Relaxed structures from a DFT study of interstitial Li at the 90° Shockley partial in Si (Fd-3m)

They can include metastable forms and reference structures, such as a clean host or a free molecule. Learned potentials proposed many of the starting structures, and made any amorphous part.

The defect in the dipole's cell (LiSi576, net moment 0.9 μB), relaxed in r2SCAN:
577
Lattice="18.8602 -18.9094 0.0129 21.0645 18.9094 -0.0214 0 0 15.3992" pbc="T T T"
Si 19.647 -16.149 0.022
Si 21.834 -15.346 0.021
Si 15.075 -12.992 0.017
Si 21.741 -12.989 0.015
Si 17.296 -12.199 0.018
Si 23.925 -12.159 0.013
Si 10.551 -9.862 0.016
Si 17.262 -9.834 0.014
Si 23.898 -9.818 0.009
Si 19.487 -9.05 0.012
Si 19.515 -6.691 0.012
Si 26.123 -6.697 0.002
Si 8.261 -5.884 0.011
Si 15.068 -5.896 0.006
Si 21.742 -5.901 0.009
Si 28.336 -5.932 0.024
Si 28.375 -3.586 0.033
Si 15.167 -3.531 0.005
Si 21.843 -3.543 0.009
Si 3.683 -2.759 0.021
Si 17.438 -2.756 0.005
Si 24.076 -2.751 0.002
Si 17.74 -0.409 0.013
Si 1.09 0.398 0.034
Si 19.974 0.399 -0.005
Si 20.263 2.747 0.005
Si 34.022 2.71 0.02
Si 7.342 2.79 0.002
Si 13.746 2.892 0.017
Si 22.51 3.545 0.004
Si 15.956 3.602 0.006
Si 36.231 3.555 0.008
Si 29.364 5.835 0.02
Si 16.016 5.938 0.009
Si 22.619 5.902 0.003
Si 31.61 6.646 0.001
Si 18.227 6.708 0.002
Si 24.862 6.68 0.006
Si 24.895 9.046 0.003
Si 11.643 9.061 -0.009
Si 18.248 9.055 0.005
Si 13.848 9.824 0.025
Si 20.457 9.846 -0.001
Si 27.129 9.828 0.013
Si 20.424 12.201 -0.001
Si 27.106 12.203 0.002
Si 16.019 12.94 -0.011
Si 22.633 12.992 -0.004
Si 22.54 15.351 -0.005
Si 18.106 16.131 -0.009
Si 3.354 -0.399 0.083
Si 7.632 0.427 0.073
Si 29.319 3.439 0.057
Si 13.825 12.157 0.058
Si 30.592 -2.864 0.159
Si 13.351 0.609 0.263
Si 31.139 -0.63 0.689
Si 11.138 0.614 1.255
Si 33.349 -0.607 1.667
Si 11.721 -3.426 1.806
Si 10.581 2.866 1.76
Si 16.329 -16.144 1.944
Si 18.53 -15.342 1.946
Si 18.426 -12.986 1.94
Si 25.025 -12.959 1.924
Si 13.898 -12.25 1.94
Si 20.633 -12.195 1.938
Si 13.894 -9.859 1.931
Si 20.597 -9.839 1.934
Si 27.186 -9.819 1.908
Si 16.133 -9.06 1.94
Si 29.404 -9.096 1.927
Si 9.431 -9.041 1.943
Si 22.805 -9.04 1.935
Si 29.397 -6.776 1.934
Si 16.166 -6.685 1.942
Si 22.83 -6.69 1.933
Si 9.437 -6.638 1.931
Si 18.411 -5.906 1.938
Si 25.045 -5.908 1.927
Si 11.687 -5.825 1.87
Si 25.13 -3.556 1.928
Si 18.514 -3.544 1.94
Si 33.748 -2.899 1.931
Si 14.056 -2.703 1.909
Si 20.762 -2.75 1.931
Si 21.043 -0.4 1.913
Si 27.603 -0.428 1.886
Si 23.311 0.393 1.864
Si 37.711 0.404 1.917
Si 23.62 2.74 1.917
Si 4.079 2.76 1.936
Si 16.97 2.754 1.936
Si 32.732 3.391 1.932
Si 19.196 3.545 1.932
Si 25.91 3.495 1.915
Si 6.23 3.608 1.906
Si 12.715 3.728 1.922
Si 32.723 5.806 1.922
Si 19.298 5.9 1.928
Si 25.989 5.869 1.92
Si 12.736 6.036 1.931
Si 14.951 6.737 1.934
Si 21.523 6.696 1.927
Si 8.343 6.768 1.863
Si 28.269 9.029 1.936
Si 14.953 9.065 1.946
Si 21.557 9.055 1.927
Si 17.153 9.847 1.929
Si 23.781 9.844 1.926
Si 17.117 12.19 1.928
Si 23.757 12.209 1.925
Si 19.31 12.986 1.924
Si 25.981 13.006 1.927
Si 19.213 15.337 1.917
Si 21.398 16.142 1.917
Si 21.083 18.501 1.926
Si 31.591 -6.014 2.022
Si 4.836 -3.537 1.95
Si 27.348 -2.785 1.959
Si 7.059 -2.708 1.958
Si 14.533 -0.376 2.009
Si 4.483 0.413 2.003
Si 16.749 0.4 1.961
Si 30.386 2.647 2.031
Si 28.248 6.631 1.959
Si 31.574 -3.689 2.093
Si 6.795 -0.341 2.109
Si 29.797 0.345 2.325
Si 11.237 -0.344 3.463
Si 34.258 0.341 3.682
Si 9.471 3.683 3.695
Si 26.089 -9.068 3.84
Si 12.777 -9.029 3.847
Si 12.794 -6.631 3.825
Si 24.066 -2.757 3.848
Si 10.661 -2.651 3.754
Si 24.288 -0.405 3.823
Si 36.569 -0.418 3.787
Si 1.104 0.405 3.847
Si 26.503 0.374 3.777
Si 33.991 2.707 3.827
Si 13.688 2.781 3.828
Si 22.523 3.541 3.843
Si 36.214 3.536 3.836
Si 22.63 5.903 3.846
Si 9.451 6.008 3.765
Si 24.875 6.684 3.842
Si 24.912 9.059 3.845
Si 20.414 12.192 3.849
Si 27.149 12.25 3.847
Si 22.621 12.983 3.847
Si 22.52 15.34 3.842
Si 18.109 16.145 3.84
Si 19.65 -16.145 3.87
Si 21.836 -15.341 3.871
Si 15.067 -13.008 3.858
Si 21.736 -12.99 3.863
Si 17.291 -12.21 3.862
Si 23.928 -12.193 3.858
Si 10.55 -9.868 3.863
Si 17.263 -9.846 3.86
Si 23.889 -9.849 3.856
Si 19.487 -9.058 3.859
Si 19.517 -6.699 3.858
Si 26.088 -6.741 3.851
Si 28.304 -6.04 3.855
Si 15.053 -5.87 3.864
Si 21.741 -5.903 3.856
Si 8.324 -5.806 3.865
Si 28.324 -3.732 3.863
Si 34.819 -3.613 3.882
Si 15.127 -3.494 3.87
Si 21.841 -3.549 3.852
Si 8.313 -3.391 3.855
Si 3.656 -2.768 3.865
Si 17.417 -2.743 3.866
Si 3.336 -0.407 3.871
Si 17.725 -0.396 3.921
Si 13.434 0.423 3.901
Si 19.993 0.396 3.872
Si 20.275 2.746 3.854
Si 26.984 2.699 3.874
Si 7.298 2.892 3.857
Si 15.905 3.552 3.857
Si 29.358 5.824 3.913
Si 15.994 5.904 3.859
Si 31.607 6.638 3.854
Si 18.209 6.688 3.852
Si 11.643 6.772 3.852
Si 18.237 9.039 3.851
Si 11.638 9.092 3.859
Si 13.856 9.815 3.878
Si 20.446 9.836 3.852
Si 27.151 9.858 3.854
Si 13.84 12.138 3.911
Si 16.019 12.955 3.864
Si 30.459 -2.871 4.025
Si 29.317 3.427 3.973
Si 7.706 0.602 4.125
Si 29.901 -0.621 4.53
Si 9.91 0.606 5.124
Si 27.687 -0.613 5.52
Si 10.447 2.851 5.628
Si 11.712 -3.436 5.74
Si 33.414 -0.433 5.713
Si 37.699 0.397 5.706
Si 8.358 6.749 5.715
Si 21.105 18.509 5.744
Si 16.303 -16.153 5.785
Si 18.511 -15.354 5.793
Si 18.415 -12.995 5.79
Si 25.024 -12.944 5.797
Si 13.942 -12.203 5.782
Si 20.624 -12.205 5.789
Si 13.915 -9.829 5.771
Si 20.587 -9.85 5.787
Si 27.193 -9.828 5.76
Si 22.795 -9.057 5.78
Si 29.399 -9.065 5.795
Si 9.431 -9.047 5.789
Si 16.149 -9.047 5.782
Si 16.178 -6.681 5.779
Si 22.812 -6.711 5.782
Si 29.394 -6.743 5.802
Si 9.436 -6.647 5.787
Si 31.599 -6.002 5.845
Si 18.421 -5.906 5.781
Si 25.023 -5.941 5.776
Si 11.681 -5.833 5.764
Si 4.82 -3.554 5.78
Si 25.08 -3.606 5.778
Si 18.527 -3.549 5.779
Si 27.29 -2.895 5.767
Si 20.773 -2.751 5.779
Si 33.703 -2.795 5.784
Si 7.029 -2.711 5.771
Si 14.018 -2.697 5.819
Si 21.061 -0.404 5.79
Si 4.321 0.407 5.821
Si 16.591 0.406 5.845
Si 23.295 0.406 5.77
Si 16.958 2.748 5.784
Si 4.083 2.772 5.783
Si 23.6 2.752 5.778
Si 19.192 3.538 5.775
Si 25.869 3.531 5.775
Si 32.859 3.513 5.781
Si 6.239 3.63 5.801
Si 12.661 3.582 5.754
Si 12.704 5.928 5.762
Si 19.297 5.897 5.775
Si 25.973 5.895 5.778
Si 32.786 5.885 5.773
Si 14.917 6.694 5.784
Si 21.524 6.687 5.772
Si 28.227 6.667 5.805
Si 14.937 9.034 5.8
Si 21.556 9.047 5.773
Si 28.261 9.051 5.786
Si 17.144 9.816 5.778
Si 23.782 9.832 5.771
Si 17.12 12.159 5.775
Si 23.752 12.197 5.768
Si 19.306 12.986 5.772
Si 25.973 12.991 5.77
Si 19.217 15.343 5.767
Si 21.404 16.146 5.768
Si 31.577 -3.679 5.896
Si 6.529 -0.376 5.884
Si 14.269 -0.336 5.947
Si 30.638 2.679 5.875
Si 31.23 0.374 6.166
Si 9.815 -0.374 7.31
Si 26.76 0.335 7.53
Si 10.41 -2.682 7.597
Si 24.44 -0.412 7.638
Si 34.521 0.376 7.598
Si 9.467 3.675 7.587
Si 9.442 5.998 7.641
Si 19.647 -16.148 7.717
Si 21.834 -15.346 7.719
Si 15.074 -12.991 7.713
Si 21.741 -12.989 7.714
Si 17.296 -12.199 7.717
Si 23.925 -12.159 7.712
Si 10.551 -9.863 7.717
Si 17.262 -9.834 7.713
Si 23.898 -9.818 7.709
Si 12.785 -9.051 7.697
Si 19.487 -9.051 7.712
Si 26.106 -9.037 7.686
Si 12.815 -6.667 7.676
Si 19.515 -6.691 7.712
Si 26.123 -6.697 7.7
Si 8.261 -5.884 7.71
Si 15.068 -5.896 7.706
Si 21.741 -5.901 7.708
Si 28.337 -5.931 7.723
Si 28.377 -3.584 7.728
Si 34.806 -3.629 7.687
Si 8.187 -3.511 7.699
Si 15.168 -3.532 7.705
Si 21.843 -3.543 7.708
Si 3.682 -2.759 7.72
Si 17.438 -2.756 7.705
Si 24.075 -2.752 7.699
Si 17.74 -0.409 7.712
Si 36.728 -0.414 7.663
Si 1.089 0.398 7.728
Si 19.975 0.399 7.693
Si 20.263 2.747 7.705
Si 27.015 2.693 7.663
Si 34.022 2.708 7.705
Si 7.342 2.79 7.702
Si 13.746 2.892 7.716
Si 29.318 3.443 7.712
Si 22.511 3.545 7.703
Si 15.957 3.602 7.706
Si 36.23 3.555 7.703
Si 29.362 5.839 7.718
Si 16.016 5.938 7.709
Si 22.619 5.902 7.702
Si 31.61 6.646 7.696
Si 11.647 6.739 7.683
Si 18.227 6.708 7.702
Si 24.862 6.68 7.704
Si 24.895 9.046 7.702
Si 11.643 9.062 7.691
Si 18.248 9.055 7.705
Si 13.849 9.824 7.725
Si 20.457 9.846 7.698
Si 27.129 9.828 7.713
Si 20.424 12.202 7.696
Si 27.106 12.203 7.701
Si 16.019 12.943 7.692
Si 22.633 12.992 7.695
Si 22.539 15.351 7.692
Si 18.105 16.132 7.69
Si 3.353 -0.399 7.78
Si 7.631 0.427 7.772
Si 13.826 12.157 7.758
Si 30.594 -2.856 7.855
Si 13.351 0.609 7.962
Si 31.128 -0.608 8.35
Si 11.137 0.614 8.955
Si 33.344 -0.6 9.361
Si 11.721 -3.426 9.506
Si 10.58 2.866 9.46
Si 16.337 -16.145 9.632
Si 18.536 -15.34 9.643
Si 18.427 -12.985 9.638
Si 25.025 -12.958 9.623
Si 13.9 -12.252 9.637
Si 20.634 -12.195 9.637
Si 13.893 -9.859 9.63
Si 20.597 -9.84 9.633
Si 27.186 -9.818 9.607
Si 16.132 -9.061 9.639
Si 29.404 -9.095 9.626
Si 9.431 -9.04 9.642
Si 22.805 -9.041 9.635
Si 29.397 -6.775 9.633
Si 16.165 -6.686 9.642
Si 22.828 -6.692 9.632
Si 9.437 -6.637 9.63
Si 18.41 -5.906 9.638
Si 25.043 -5.911 9.626
Si 11.687 -5.825 9.57
Si 25.123 -3.561 9.627
Si 4.836 -3.536 9.649
Si 18.514 -3.544 9.64
Si 33.744 -2.893 9.634
Si 20.761 -2.75 9.63
Si 14.056 -2.703 9.609
Si 21.043 -0.4 9.612
Si 27.557 -0.44 9.585
Si 23.309 0.394 9.561
Si 37.724 0.406 9.605
Si 23.62 2.74 9.617
Si 4.079 2.761 9.634
Si 16.97 2.754 9.636
Si 32.74 3.394 9.62
Si 19.196 3.545 9.632
Si 25.91 3.496 9.612
Si 6.23 3.608 9.605
Si 12.714 3.728 9.621
Si 32.72 5.812 9.624
Si 19.299 5.899 9.628
Si 25.988 5.87 9.619
Si 12.736 6.036 9.63
Si 14.951 6.737 9.634
Si 21.523 6.696 9.626
Si 8.343 6.768 9.562
Si 28.269 9.029 9.637
Si 14.954 9.065 9.646
Si 21.557 9.055 9.626
Si 17.153 9.846 9.629
Si 23.781 9.845 9.625
Si 17.118 12.19 9.628
Si 23.758 12.209 9.624
Si 19.312 12.984 9.622
Si 25.981 13.006 9.627
Si 19.217 15.334 9.612
Si 21.401 16.14 9.616
Si 21.093 18.5 9.625
Si 31.592 -6.013 9.721
Si 27.342 -2.798 9.656
Si 7.059 -2.708 9.657
Si 14.533 -0.376 9.709
Si 4.482 0.414 9.701
Si 16.75 0.4 9.66
Si 30.345 2.667 9.706
Si 28.247 6.631 9.658
Si 31.572 -3.688 9.787
Si 6.795 -0.341 9.808
Si 29.751 0.333 9.979
Si 11.237 -0.344 11.162
Si 34.326 0.331 11.388
Li 31.838 1.174 11.415
Si 9.471 3.683 11.394
Si 26.088 -9.069 11.54
Si 12.777 -9.029 11.547
Si 12.794 -6.631 11.525
Si 24.063 -2.759 11.548
Si 10.661 -2.65 11.454
Si 24.276 -0.406 11.524
Si 36.623 -0.431 11.49
Si 1.109 0.405 11.547
Si 26.487 0.379 11.482
Si 34.032 2.73 11.527
Si 13.688 2.78 11.527
Si 22.523 3.541 11.543
Si 36.254 3.547 11.536
Si 22.63 5.903 11.546
Si 9.451 6.008 11.464
Si 24.874 6.684 11.542
Si 24.912 9.059 11.545
Si 20.416 12.191 11.549
Si 27.149 12.251 11.547
Si 22.623 12.982 11.547
Si 22.523 15.339 11.541
Si 18.116 16.129 11.541
Si 19.653 -16.145 11.57
Si 21.838 -15.34 11.571
Si 15.07 -12.999 11.559
Si 21.736 -12.99 11.563
Si 17.295 -12.209 11.562
Si 23.928 -12.193 11.558
Si 10.549 -9.865 11.563
Si 17.263 -9.845 11.559
Si 23.889 -9.85 11.556
Si 19.488 -9.059 11.558
Si 19.517 -6.7 11.557
Si 26.087 -6.741 11.551
Si 28.303 -6.042 11.555
Si 15.053 -5.87 11.564
Si 21.74 -5.904 11.556
Si 8.324 -5.805 11.564
Si 28.32 -3.734 11.565
Si 21.839 -3.55 11.552
Si 34.818 -3.612 11.58
Si 15.127 -3.495 11.57
Si 8.313 -3.39 11.554
Si 3.658 -2.768 11.565
Si 17.417 -2.744 11.566
Si 3.34 -0.407 11.571
Si 17.725 -0.396 11.621
Si 13.434 0.423 11.6
Si 19.993 0.396 11.571
Si 20.275 2.746 11.553
Si 26.976 2.701 11.575
Si 7.297 2.892 11.557
Si 15.905 3.551 11.556
Si 29.358 5.829 11.614
Si 15.994 5.904 11.558
Si 31.606 6.641 11.556
Si 18.21 6.686 11.551
Si 11.643 6.772 11.552
Si 18.238 9.037 11.55
Si 11.638 9.093 11.559
Si 13.856 9.815 11.578
Si 20.446 9.836 11.551
Si 27.15 9.859 11.554
Si 13.841 12.138 11.61
Si 16.02 12.954 11.562
Si 30.458 -2.879 11.721
Si 29.309 3.43 11.679
Si 7.706 0.602 11.824
Si 29.872 -0.637 12.23
Si 9.91 0.606 12.824
Si 27.664 -0.609 13.227
Si 10.447 2.851 13.327
Si 11.712 -3.436 13.439
Si 33.418 -0.432 13.416
Si 37.715 0.398 13.419
Si 8.358 6.749 13.414
Si 21.117 18.507 13.447
Si 16.313 -16.154 13.496
Si 18.519 -15.352 13.494
Si 18.417 -12.994 13.492
Si 25.024 -12.944 13.497
Si 13.942 -12.205 13.486
Si 20.626 -12.205 13.489
Si 13.914 -9.829 13.471
Si 20.587 -9.849 13.487
Si 27.193 -9.827 13.46
Si 22.795 -9.057 13.48
Si 29.399 -9.065 13.494
Si 9.43 -9.046 13.489
Si 16.149 -9.048 13.482
Si 16.178 -6.682 13.479
Si 22.812 -6.711 13.482
Si 29.394 -6.743 13.503
Si 9.436 -6.646 13.486
Si 31.599 -6.003 13.543
Si 18.42 -5.906 13.481
Si 25.023 -5.941 13.476
Si 11.681 -5.832 13.463
Si 4.821 -3.554 13.481
Si 25.078 -3.605 13.479
Si 18.526 -3.549 13.479
Si 27.29 -2.896 13.47
Si 20.772 -2.752 13.479
Si 33.702 -2.798 13.482
Si 7.03 -2.711 13.471
Si 14.018 -2.697 13.518
Si 21.059 -0.404 13.491
Si 4.322 0.407 13.523
Si 16.591 0.406 13.544
Si 23.292 0.406 13.473
Si 16.958 2.747 13.483
Si 4.083 2.772 13.484
Si 23.599 2.752 13.478
Si 19.192 3.538 13.475
Si 25.868 3.533 13.479
Si 32.865 3.513 13.491
Si 6.239 3.63 13.501
Si 12.661 3.582 13.454
Si 12.704 5.928 13.462
Si 19.297 5.896 13.475
Si 25.972 5.896 13.477
Si 32.784 5.888 13.473
Si 14.917 6.693 13.484
Si 21.524 6.687 13.472
Si 28.226 6.667 13.508
Si 14.937 9.033 13.499
Si 21.557 9.047 13.473
Si 28.26 9.051 13.486
Si 17.145 9.814 13.476
Si 23.782 9.832 13.472
Si 17.122 12.157 13.474
Si 23.753 12.197 13.469
Si 19.308 12.982 13.473
Si 25.974 12.991 13.47
Si 19.222 15.339 13.472
Si 21.409 16.143 13.468
Si 31.575 -3.679 13.596
Si 6.53 -0.376 13.584
Si 14.27 -0.336 13.646
Si 30.631 2.686 13.602
Si 31.202 0.351 13.901
Si 9.816 -0.374 15.01
Si 26.76 0.337 15.246
Si 10.411 -2.682 15.296
Si 24.441 -0.411 15.339
Si 34.52 0.377 15.305
Si 9.467 3.675 15.287
Si 9.442 5.998 15.341
Si 12.785 -9.051 15.398
Si 26.106 -9.037 15.386
Si 12.815 -6.667 15.375
Si 34.808 -3.633 15.386
Si 8.188 -3.511 15.399
Si 36.728 -0.414 15.365
Si 27.016 2.695 15.364
Si 11.647 6.739 15.382
